Simulation summary

MoAlSi (space group Fdd2, No. 43), (010) slab
functional: r²SCAN
adsorption energy of whole H2 in r2SCAN: -0.78 eV

Ba2Sr3CaSi2O10 (space group Cmmm, No. 65), (111) slab
functional: r²SCAN
adsorption energy of whole H2 in r2SCAN: -0.15 eV

ZrPtSn (space group F-43m), (110) surface
functional: r²SCAN
adsorption energy of whole H2 in r2SCAN: -0.59 eV

Y11HfGe6Se6 (space group C2), (10-2) surface
functional: r²SCAN
adsorption energy of whole H2 in r2SCAN: -0.34 eV

La3GeTe2 (space group Immm, No. 71), (001) slab
functional: r²SCAN
adsorption energy of whole H2 in r2SCAN: -0.13 eV

Ti2GeSi3 (space group Amm2), (001) surface
functional: r²SCAN
adsorption energy of whole H2 in r2SCAN: -0.06 eV

Rh4Pd4Zn6Te (space group P4mm, No. 99), (001) slab
functional: r²SCAN
adsorption energy of whole H2 in r2SCAN: -0.55 eV

LiC6 (space group P6/mmm), (0001) surface
functional: r²SCAN
adsorption energy of whole H2 in r2SCAN: -0.06 eV

Rh2SnAs (space group P21/c, No. 14), (010) slab
functional: r²SCAN
adsorption energy of whole H2 in r2SCAN: -0.17 eV

3C-SrIrO3, (100) slab
functional: r²SCAN
adsorption energy of whole H2 in r2SCAN: -0.09 eV

BiSc2ZrS2 (space group P-3m1), (01-12) surface
functional: r²SCAN
adsorption energy of whole H2 in r2SCAN: -0.21 eV

Pr2Co3Ge5 (space group Ibam, No. 72), (010) slab
functional: r²SCAN
adsorption energy of whole H2 in r2SCAN: -0.14 eV

Ba2SrVO4N (space group P21/c, No. 14), (100) slab
functional: r²SCAN
adsorption energy of whole H2 in r2SCAN: -0.11 eV

PbY2O2 (space group I4/mmm, No. 139), (105) slab
functional: r²SCAN
adsorption energy of whole H2 in r2SCAN: -0.12 eV

VS (space group P63/mmc, No. 194), (010) slab
functional: r²SCAN
adsorption energy of whole H2 in r2SCAN: -0.33 eV

Pd8Au7In3 (space group Cmmm, No. 65), (331) slab
functional: r²SCAN
adsorption energy of whole H2 in r2SCAN: -0.28 eV

ScGe2 (space group Cmcm), (111) surface
functional: r²SCAN
adsorption energy of whole H2 in r2SCAN: -0.19 eV

Li2NiZnSb2 (space group I-42d), (102) surface
functional: r²SCAN
adsorption energy of whole H2 in r2SCAN: -0.41 eV

Sc2GeS4 (space group Fd-3m, No. 227), (111) slab
functional: r²SCAN
adsorption energy of whole H2 in r2SCAN: -0.24 eV

NiCu2Zn2 (space group I4/mmm), (105) surface
functional: r²SCAN
adsorption energy of whole H2 in r2SCAN: -0.34 eV

Na3Sr2TaO6 (space group Fddd, No. 70), (103) slab
functional: r²SCAN
adsorption energy of whole H2 in r2SCAN: -0.10 eV

RbCrO2 (space group R-3m, No. 166), (0001) slab
functional: r²SCAN
adsorption energy of whole H2 in r2SCAN: -0.16 eV

SrRhGe3 (space group I4mm), (100) surface
functional: r²SCAN
adsorption energy of whole H2 in r2SCAN: -0.37 eV

Co4GeP3 (space group P21/m), (001) surface
functional: r²SCAN
adsorption energy of whole H2 in r2SCAN: -0.20 eV